First-principles data

WC gives a (0001) slab of hexagonal sodium bismuthide [P63/mmc, #194] (14.4 Å film) an electron affinity (EA) of 2.70 eV.